Calculated properties

Crystal, Space group, Functional, Heat of formation [eV atom⁻¹]
Cd2ZnTe3, "Imm2, #44", PET-MAD-S 1.6+D3(BJ) (machine-learned potential), -0.55